Computed values

MgSc3Ag4 (Im-3m); DFT-PBEsol (remark: doubtful: the average over energy may be far from the value at the Fermi level itself, and can even change the other way); density of states within about 0.4 eV of the Fermi energy: 0.855 states/eV per atom
WHfCN (No. 156), neutral C-site vacancy (V_{C}), 36-atom supercell; DFT-PBE; density of states within about 0.4 eV of the Fermi energy: 0.402 states/eV per atom
MoTaC2 (No. 187); DFT-PBE; density of states within about 0.4 eV of the Fermi energy: 0.505 states/eV per atom; polycrystalline shear modulus in the Voigt-Reuss-Hill approximation: 181.9 GPa; Hill-averaged Young's modulus: 458.3 GPa; elastic tensor component C11: 540.7 GPa; elastic tensor component C12: 208.4 GPa; elastic tensor component C13: 148.8 GPa
NbW2MoS8 (P3m1), neutral S vacancy (site 3 of 8), 36-atom cell; GFN1-xTB (tight binding); density of states within about 0.4 eV of the Fermi energy: 0.283 states/eV per atom